| Compound | Symmetry | Theory | Remark | Formation energy [eV/atom] |
|---|---|---|---|---|
| monoclinic Pb6SSe5 | No. 12 | TPSS | doubtful: it includes the strain energy of another functional's geometry | -0.58 |
| cubic Al3Ru | No. 223 | HSE06 hybrid DFT | doubtful: it includes the strain energy of another functional's geometry | -0.54 |